## In-Zn-O in the amorphous phase (In:Zn at. ratio 1:2), Zn atom (bonded to 4 O; 3.80 Å from the defect) (the higher in coupling of 2 such) at an O vacancy holding one H (charge +1; as H on metal; the missing O was bonded to 2 In and 2 Zn; nearest metals Zn at 1.9 Å, In at 2.0 Å, Zn at 2.3 Å, In at 2.4 Å and Zn at 3.3 Å)
HSE06 on r2SCAN geometries results
remark: such values missed their lab check; a learned potential made the glass
⁶⁷Zn C_Q: 29.8 MHz

## surface reaction Al(N(CH3)2)(ad) + H(ad) → Al(ad) + HN(CH3)2(ad) on Al-terminated Ni2Al3 (10-11)
harmonic transition-state theory on RPBE//rev-vdW-DF2 results
remark: the saddle is only one stage's, and another may be higher; DFT didn't follow the whole path
base-10 logarithm of the per-site forward rate constant in s⁻¹ at 200 °C and unit coverages: 0.8
base-10 logarithm of the per-site forward rate constant in s⁻¹ at 300 °C and unit coverages: 3.1
base-10 logarithm of the per-site forward rate constant in s⁻¹ at 400 °C and unit coverages: 4.7
log₁₀(k_−1/s⁻¹), reverse step, per site with θ = 1 for each reacting adsorbate, T = 300 °C: 3.6

## alpha-aluminum(III) oxide (space group R-3c), zinc–yttrium complex (Zn_Al–Y_Al), charge state -1
r2SCAN meta-GGA results
remark: such values missed their lab check
initial-state ΔBE(O 1s) vs. defect-free crystal (single atom at r = 3.0 Å from defect center): -1.11 eV
initial-state ΔBE(O 1s) vs. defect-free crystal (single atom at r = 3.1 Å from defect center): -0.76 eV
initial-state ΔBE(O 1s) vs. defect-free crystal (single atom at r = 3.2 Å from defect center): -0.59 eV
initial-state ΔBE(O 1s) vs. defect-free crystal (single atom at r = 3.4 Å from defect center): -0.59 eV

## Ga in place of one Ru atom 4.4 Å below the Ru(10-11) surface
rev-vdW-DF2 results
vertical position of Ga above the clean surface's outermost atoms: -4.36 angstrom
off-site relaxation distance of gallium: 0.01 angstrom
distance from the gallium atom to its nearest ruthenium neighbor: 2.67 angstrom
Ga Bader charge: 0.42 e
Δr_max (host atoms): 0.06 angstrom

## the gas-phase protolysis Ru(CH3)Cp(CO)2 + CH3OH → Ru(CH3O)(CH3)(CO)2 + CpH
ωB97M-V//ωB97X-D3(BJ) results
transmission coefficient κ (Eckart tunneling, highest TS, 100 °C): 1
transmission coefficient κ (Eckart tunneling, highest TS, 200 °C): 1
transmission coefficient κ (Eckart tunneling, highest TS, 300 °C): 1
transmission coefficient κ (Eckart tunneling, highest TS, 400 °C): 1

## an α-In2Se3-type monolayer of Ga2SeTe2 (Te-Ga-Se-Ga-Te from the bottom), in a form that is polar, but stacked as AbBaC, on its own relaxed lattice
r2SCAN meta-GGA results
remark: not checked against measurements; the gap closes away from the polar form, so it's sensitive to the k-mesh; the polar form is unstable
energy relative to the polar phase: 19.01 meV per 5-atom cell

## a-InGaZnO (In:Ga:Zn = 1:2:1), hydroxyl's H at interstitial H (charge -1; with two electrons trapped on metals)
r2SCAN meta-GGA results
remark: such values missed their lab check, which had only other elements; a learned potential made the glass; some sites may ionize in a larger cell; most sites include a lasting rearrangement of the glass; most sites are probably less stable than at charge +1
mean magnitude of the ²H quadrupolar coupling constant C_Q over 33 sites: 0.252 MHz
minimum magnitude of the ²H quadrupolar coupling constant C_Q over 33 sites: 0.151 MHz
maximum magnitude of the ²H quadrupolar coupling constant C_Q over 33 sites: 0.302 MHz
²H C_Q magnitude std. dev. (1σ, 33 sites): 0.046 MHz
²H NQCC magnitude abs(C_Q), averaged over the 4 sites where its O is bonded to 2 Ga: 0.277 MHz
²H nuclear quadrupole coupling constant C_Q for H on O coordinated to 1 Ga and 1 Zn (mean absolute value, 5 sites): 0.265 MHz

## α-cristobalite SiO2(101) surface with 4.9 single silanol groups per nm², C atom (in C3MnO3; bonded to O and Mn; one of 3 alike) of the adsorbed product of the step O-H* + Mn(MeCp)(CO)3 → O-Mn(CO)3* + MeCpH, 0.61 nm⁻² coverage
PBEsol ΔSCF on r2SCAN+rVV10 geometries results
remark: not checked against measurements; the product may have lower forms; less sure, as electrons probably drifted into a level that the hole pulls down
core-level C 1s binding-energy shift (relative to C bonded to O and Mn in gaseous Mn(MeCp)(CO)3): 0.12 eV

## tantalum disilicide (TaSi2) (space group P6222), interstitial vanadium atom
optB86b-vdW on r2SCAN geometries results
remark: not checked against measurements
solution energy of V relative to bulk V: 3.46 eV

## the aqueous reaction SiF3(CH2NH2) + H2O → CH3(NH2) + SiF3(OH), undissociated molecules at 1 mol/L in pure water, no explicit solvent
ωB97M-V/C-PCM//B3LYP-D4 results
remark: checked against only a few measurements
ΔG_rxn at 25 °C: -106.3 kJ/mol

## monolayer HfSe2 on a polar monolayer of α-In2Se3-type In2Te3, 2×2 on √3×√3 cells, rotated by 30°, the polar layer strained to fit, the polar layer's dipole away from HfSe2, which lies on its sixfold side
HSE06 on r2SCAN+rVV10 geometries results
remark: not checked against measurements
VB offset (positive when the HfSe2 edge lies above the polar layer's): -0.086 eV
valence band edge Ev of HfSe2 referenced to the vacuum level beneath the polar layer: -5.054 eV
conduction-band offset (CBO) of HfSe2 with respect to the polar layer: -0.154 eV
conduction band minimum of HfSe2 relative to the vacuum level below the polar layer: -3.784 eV

## the gas-phase dissociative electron attachment e⁻ + InMe2(NEtMe) → InMe2⁻ + NEtMe
CCSD(T)//ωB97X-D3(BJ) results
remark: not checked against measurements
0 K thermochemical threshold energy: 1.48 eV

## rock-salt zirconium(III) nitride, substitutional copper impurity at the zirconium site
r2SCAN meta-GGA results
remark: not checked against measurements
slope of the defect formation energy versus biaxial strain in the (001) plane (tensile positive): 37 meV/%
dE_f/dε (uniaxial stress ∥ [100], tensile ε > 0): 15 meV/%

## wurtzite aluminium nitride (space group P63mc), substitutional hafnium impurity at the aluminum site, charge 0, spin 1/2, about Cs symmetry, nucleus: Al with 4 N at 1.90 to 1.92 Å, 2.98 Å from the atom with the most spin, mean of 2 alike
HSE06 hybrid DFT results
remark: the isotropic part lacks core polarization
smallest-magnitude principal value of the ²⁷Al hyperfine tensor: -0.57 MHz
principal ²⁷Al hyperfine coupling of second-largest magnitude: -0.59 MHz
²⁷Al principal hyperfine constant Aii (largest in magnitude): 23.0 MHz

## tetragonal (P42/nmc) Hf0.5Zr0.5O2 with Al on 6.25% of the cation sites, Ti on 3.12% of the cation sites and compensating vacancies on 1.56% of the O sites, stress-free, one quasi-random Zr15Hf14Al2TiO63 cell
r2SCAN+rVV10 results
remark: this method missed its lab check; the tetragonal cell is distorted, and is tetragonal only on average
εr^S (static, mean): 30.2
smallest principal static relative permittivity, strain-clamped: 19.9
intermediate principal clamped static permittivity ε^S: 34.6
maximum principal value of the clamped static dielectric tensor (constant strain): 36.0

## amorphous Ga-Zn oxide (Ga:Zn = 1:5), O atom (bonded to 1 Ga and 2 Zn; 2.71 Å from the defect) at an O vacancy with one H 2.3 Å away (charge -1; as H on metal; the missing O was bonded to 2 Ga and 1 Zn; the metals nearest to the vacant site are Ga at 1.6 Å, Ga at 1.8 Å, Zn at 2.5 Å, Zn at 2.9 Å and Zn at 3.3 Å)
HSE06 on r2SCAN geometries results
remark: such values missed their lab check; a learned potential made the glass; metals trap two of the electrons, and in HSE06 such forms are almost never as stable as charge +1
oxygen-17 quadrupolar coupling C_Q: 5.62 MHz

## hydroxylated hexagonal La2O3(0001) (10.0 OH/nm²), N atom (in C7H12HfNO; bonded to 2 C and Hf, and to La of the surface) of the adsorbed product of the step O-Hf(C5H5)(NMe2)2* + H2O → O-Hf(C5H5)(NMe2)(OH)* + HNMe2 (earlier: HfCp(NMe2)3 binds at O-H and loses NMe2 as HNMe2), 0.83 nm⁻² coverage
r2SCAN ΔSCF on r2SCAN+rVV10 geometries results
remark: not checked against measurements; one of several forms of this termination; the surface is metastable, as it has a lower form; the product may have lower forms; a little less sure, as it converged slowly
core-level N 1s binding-energy shift relative to N bonded to 2 C and Hf in gaseous HfCp(NMe2)3, a mean over 3 such atoms: -1.63 eV
final-state (screening) part of the N 1s shift relative to N bonded to 2 C and Hf in gaseous HfCp(NMe2)3, a mean over 3 such atoms: -0.88 eV

## 4H-SiC (space group P63mc), Si on C's site next to interstitial H, on the quasi-cubic site of C, net spin 0 μB at charge +1 and 1 μB at charge 0, in a metastable form at charge 0
HISS results
remark: one charge is never the lowest (negative U); this method missed its lab check
trap level Et − Ev (0/+1): 2.58 eV
trap depth Ec − Et (0/+1): 1.10 eV

## reaction HCl* → Cl* + H* on Si-terminated PtSi(011) (axes b < a < c) precovered with 10.1 Si per nm², surface cell area 1.58 nm²
rev-vdW-DF2 results
remark: not checked against measurements
reaction energy relative to isolated adsorbed species, without coadsorbate interactions: -1.57 eV

## second transition state in the aqueous cleavage of the Si-O bond of Si(OH)2-O in the ring Si(OH)2O(SiH2O)2 (a cluster model of strained SiO2) by F⁻ with NH4⁺, 3 further explicit waters, etchant at 1 mol/L, its parts already together, associative path; at this point: Si-O breaks
ωB97M-V/SMD//B3LYP-D4 results
Si-O Wiberg bond order (bond to the leaving group): 0.20
partial charge on the central Si from IAO population analysis: 1.96 e
IAO partial charge of the leaving oxygen atom: -1.07 e

## clean (100) surface of germanium with p(2×2) ordering of buckled dimers, C atom (in C2H6N; bonded to 3 H and N; one of 2 alike) of reacted Sn(NMe2)4 (split into C6H18N3Sn (on Ge) and C2H6N (on Ge)), 0.78 nm⁻² coverage
r2SCAN+rVV10 results
remark: other products may be lower
d_min(C–H): 1.09 angstrom
max. C-H bond distance: 1.10 angstrom
d(C–N): 1.45 angstrom
height h above the top non-H atom of the adsorbate-free slab: 1.8 angstrom

## zirconium(IV) carbide (ZrC) (space group Fm-3m), oxygen interstitial migration, O_C at rest (C ejected), p(O2) = 1 bar, infinite dilution, compound formation suppressed
PBEsol + harmonic transition-state theory on rescaled r2SCAN geometries and vibrations results
remark: not checked against measurements; reaching this path from the most stable site may cost more; beyond the dilute limit, so only a formal value
base-10 logarithm of the permeability in atoms per meter per second at 100 °C: 2.4
base-10 logarithm of the permeability in atoms per meter per second at 400 °C: 9.3
base-10 logarithm of the permeability in atoms per meter per second at 800 °C: 12.6

## SnS-type single-layer SnGeSSe (top sublayer Ge + S, bottom sublayer Sn + Se), zigzag-direction polar variant, lattice of the polar phase
DFT (PBEsol) results
remark: not checked against measurements
ΔE vs. the polar structure: 145.02 meV per 4-atom cell

## Si0.5Ge0.5(100)-(2×1), with one F on each dimer atom, etch step F2(g) → F (on a further Ge and a further Ge) + F (on the site's own Ge), with the surface's Ge-Ge and Ge-F parted, and Ge-F formed (the first reaction of F2 near the Ge-Ge back bond of (*Ge)(*Si)GeF2; once the site has reacted with 1 F2), at a site with one Ge that starts bonded to F at 1.72, F at 1.78, Si at 2.40 and Ge at 2.43 Å, 1.22 nm² cell
r2SCAN+rVV10 results
remark: one random arrangement of the alloy
zero-point vibrational energy (ZPVE) correction to the pre-reaction adsorption energy: 0.03 eV
vibrational zero-point correction to the product energy with respect to the infinitely separated reactants: 0.05 eV